Computed values

When neutral V(Se) (site 2 of 5) in Cd3Zn3SSe5 in P3m1 (36-atom supercell) is calculated with GW (G0W0 from r2SCAN) (remark: doubtful), the computed maximum bandgap in the neighbourhood of the Fermi energy is 1.726 eV.
When BeHgS2 in Pmn21 is calculated with v2-sregTM, the directional harmonic mean hole mass ⟨1/mh*⟩⁻¹ is 0.944 mₑ.
We ran N12 on Co(Ru) (next to 4 Al and 4 Ti) in Ti2Ru3IrAl2 in P4/mmm (substituted fraction x = 1/12) (remark: doubtful: it includes the strain energy of another functional's geometry) and found that its substitution energy is 0.25 eV.
We ran PBEsol on ZnHfO3 in Pnma and found that its directional harmonic mean hole mass ⟨1/mh*⟩⁻¹ is 0.921 mₑ.
We ran HSE06 on gallium tantalate in C2/m and found that its computed direct band gap is 5.574 eV.
When the (11-20) surface of MgPbSSe in P-6m2 (3.9 Å film) is calculated with HSE06@PBE, the IP is 5.88 eV.
When a (11-20) slab of FePt2Au in R-3m (slab thickness = 5.5 Å) is calculated with PBEsol, the net magnetization is 0.94 μ_B/atom.
We ran r2SCAN+D3(BJ) on neutral V(P) (next to 4 B) in Al3B5N5P3 in P1 (32-atom supercell) and found that its total spin magnetic moment of the cell is 1 μ_B and its maximum site-projected spin moment is 0.135 μ_B.
When a (11-20) slab of PdCuSn2 in P-3m1 (slab thickness = 6.1 Å) is calculated with MACE-MPA-0 (machine-learned potential), the γ_surf is 0.77 J/m².
We ran HSE06 on Zn(Sn) in hexagonal PtSn (substituted fraction x = 1/24) and found that its DOS within ~0.4 eV of EF is 0.276 states/eV per atom.
When Hf3TaS2Te3Se3 in Pm is calculated with LDA, the average volume per atom is 23.9 Å3/atom.
We ran r2SCAN+SOC on Be substituting for Al (site 2 of 2) in D022 VAl3 in I4/mmm (1 in 27) and found that its substitution energy is 0.59 eV.
We ran r2SCAN on RbPd2F5 in Imma and found that its DOS within ~0.4 eV of EF is 0.521 states/eV per atom.
When Lu(Sc) (8-fold site) in Sc3PtNi2 in P4/mmm (substituted fraction x = 1/12) is calculated with HSE06, the DOS within ~0.4 eV of EF is 0.503 states/eV per atom.
When Rb(Cs) (18-fold site) in Cs6Fe2O5 in Cm (substituted fraction x = 1/12) is calculated with r2SCAN, the unit-cell parameter a is 7.468 Å, the b lattice parameter is 12.24 Å, the unit-cell edge length c is 7.316 Å, the avg. dopant–NN distance (2 neighbors) is 2.960 Å and the volume change per atom is -1.079 %.
When the (10-10) surface of Zr3O in R-3c (4.8 Å film) is calculated with optPBE-vdW, the WF is 3.39 eV.
We ran SOGGA on a (100) slab of Sr2CuGe2O7 in P-421m (slab thickness = 4.1 Å) (remark: doubtful: it includes the strain energy of another functional's geometry) and found that its γ_surf is 0.80 J/m².
When Y5Rh2Pt in Fmmm is calculated with r2SCAN+SOC, the DOS within ~0.4 eV of EF is 0.767 states/eV per atom.
When Pt2Ga2Al in P-3m1 is calculated with HSE06 (remark: doubtful: it includes the strain energy of another functional's geometry), the E_form is -0.90 eV atom⁻¹.
When ordered PbSnS1.5Se0.5 in R-3m is calculated with HSE06, the computed maximum bandgap in the neighbourhood of the Fermi energy is 0.226 eV and the computed HOMO-LUMO gap is 0.226 eV.
When a (11-20) slab of ordered Mg0.25Cd0.75S0.25Te0.75 in P3m1 (slab thickness = 8.9 Å) is calculated with PBEsol, the E_vac − E_CBM is 3.69 eV.
We ran PBEsol on a neutral P vacancy (next to 3 Al and 1 Ga) in GaAl2P3 in P3m1 (24-atom cell) (remark: doubtful: the moment doesn't fit the electron count, so bands are partly filled on this k-mesh) and found that its computed maximum bandgap in the neighbourhood of the Fermi energy is 0.533 eV and its computed HOMO-LUMO gap is 0.000 eV.
When neutral Al(Ag) in La3Ag2Al7 in R-3m (48-atom supercell) is calculated with HSE06, the DOS within ~0.4 eV of EF is 0.304 states/eV per atom.
When ordered Ba0.5Sr0.5Al2S4 in C222 is calculated with GW (G0W0 from PBE), the computed band gap is 5.17 eV.